DFT results

amorphous SiO2 with 4.1 OH/nm², reaction O-H* + AlMe3 → O-AlMe2* + CH4 (AlMe3 = trimethylaluminium), 1.45 nm² cell, gas at 10 Pa; transition-state theory on r²SCAN+rVV10 (remark: not checked against measurements; one patch of a glass that a learned potential made; the slab has a lower form); Arrhenius activation energy for desorption of the gaseous product at 250 °C 0.10 eV; base-10 logarithm of the Arrhenius A factor for release of the gaseous product from the surface, in s⁻¹, at 250 °C 12.9; lg(k_des/s⁻¹) for gaseous product desorption, T = 250 °C 12.0